[PBE] strontium calcium titanium oxide (Sr₂CaTi₂O₇) (space group I4mm), +0.75% uniaxial strain parallel to [001]: lattice constant a = 3.913 Å, lattice constant c = 20.30 Å, density = 4.519 g/cm³, mean distance to the nearest neighbour = 2.101 Å, shortest distance from Ca to its first shell of neighbours = 2.394 Å, longest distance from Ca to its first shell of neighbours = 2.776 Å